Computed values

Within hybrid DFT (HSE06), CrRh<sub>2</sub>Te<sub>4</sub> [C2/m, monoclinic] (remark: doubtful: it includes the strain energy of another functional's geometry) is found to have an E<sub>form</sub> of -0.55 eV atom⁻¹.